Computed values

Ba5Bi3F [I4/mcm]; HSE06 (remark: with a line 76% as strong at 69 cm⁻¹); frequency of the strongest Raman line in HSE06: 131 cm⁻¹